First-principles data

Compound  Space group  Case  expt.  Method  Remark  Result
ordered GeS₀.₅Se₁.₅  #8  -3.6% biaxial strain in the (001) plane  -  PBEsol+D3(BJ)  -  volume 23 Å³/atom
Mg-Sc-Pd compound Mg₂ScPd₃  #123  +3% uniaxial strain along [110], other dimensions held  -  DFT-HSE06  without LO-TO splitting  highest zone-center phonon 305 cm-1
ordered In₀.₆Ga₀.₄As  #160  -  -  revTPSS  -  computed band gap 0.0 eV
In5AlP6  P3m1  -  -  DFT-HSE06  -  computed smallest direct gap 1.735 eV; hole mass (harmonic mean over directions) 0.263 m_e
Ag3InGa2Te6  C2  -  -  optB88-vdW  -  energy of mixing from AgGaTe2 and AgInTe2 in the P-4m2 structure -0.809 meV/atom
PbB2Se4  I422  -  -  PET-OMat-S (machine-learned potential)  -  volume 23 Å³/atom
Nb-Ag-Cu compound NbAgCu₄  #216  -  -  MS-B86bl  -  volume 13 Å³/atom
K6Cu2IBr3  C2  -  -  r2SCAN+D4  -  computed smallest direct gap 2.578 eV
cesium sodium mercury antimonide (Cs₂Na₂HgSb₂)  #166  on the lattice of Cs2Na2HgAs2  -  DD-PBE0  -  computed smallest direct gap 1.926 eV
Co₃IrSb₄Te₄  #146  -  -  SevenNet-0 (machine-learned potential)  -  bulk modulus 105 GPa
ordered ReSTe₀.₇₅Se₀.₂₅  #160  +1% biaxial strain in the (0001) plane  -  DFT-PBEsol  -  lowest optical phonon at the zone centre (negative if imaginary) 86.84 cm⁻¹
CsPN₂  #227  -  -  DFT (LDA)  -  Poisson's ratio (Hill average) 0.209; longitudinal speed of sound in a polycrystal 7.828 km/s; transverse speed of sound in a polycrystal 4.750 km/s; elastic Debye temperature 656.7 K
ordered Mg₀.₅Cd₀.₂₅Hg₀.₂₅S₀.₅Se₀.₅  #25  -1.5% biaxial strain in the (010) plane  -  DFT-HSE06  -  computed smallest direct gap 1.974 eV
tetragonal SrHfO₃  -  +2% biaxial strain in the (001) plane  unstrained SrHfO3 (Pnma): static permittivity 31 (ceramic, at 1 MHz)  DFT-PBEsol  -  static dielectric constant 122
Mg-Hf-Pt-Zn compound MgHfPtZn  #216  at 5 GPa  -  SevenNet-l3i5 (machine-learned potential)  -  volume 17 Å³/atom
indium silver sulfide (In₅AgS₈)  #216  -  -  DFT-r2SCAN  -  volume 23 Å³/atom
Ga3SbAs2  I-4m2  -  -  DFT-PBEsol  without LO-TO splitting  highest zone-center phonon 249 cm-1
ordered Rb₀.₅Na₀.₅GeH₃  #6  -  -  TASK  -  electron effective mass 0.68 m_e
KLu2NbO6  C2/m  -  -  DFT-PBEsol  -  volume 13 Å³/atom
Al₂TeSe₄  #87  +2% biaxial strain in the (001) plane  -  DFT-PBEsol  -  energy relative to the unstrained cell 2.178 meV/atom; mean in-plane stress, positive in tension 0.718 GPa
NiSbAs  P21/c  on the lattice of IrSbAs  -  PBEsol+DMFT  -  computed band gap 0.0 eV
ordered AlP₀.₄As₀.₆  #160  -  -  DFT-PBEsol  -  volume 22 Å³/atom
lithium calcium silver bromide (LiCa₂AgBr₆)  #146  -  -  sX-LDA  -  computed smallest direct gap 4.434 eV
Au4Co3  I4/mmm  -  -  SevenNet-l3i5 (machine-learned potential)  -  shear modulus (Hill average) 27.01 GPa; Young's modulus (Hill average) 77.16 GPa; elastic constant C11 243.9 GPa; elastic constant C12 122.5 GPa; elastic constant C13 163.4 GPa; elastic constant C33 235.0 GPa